First-principles data

At the HSE06 level, H interstitial near the amorphous ZrO2/amorphous Al2O3 interface (2.8 Å into the amorphous ZrO2 from interface 1, bonded to 1 O at charge +1, bonded to 2 Zr at charge -1) (remark: one site in one model; the H stays a proton, with its electrons on the stack's own atoms; its depth differs with its charge; this method missed its lab check) shows an effective correlation energy U (negative for negative-U behavior), charge state 0 of -1.43 eV.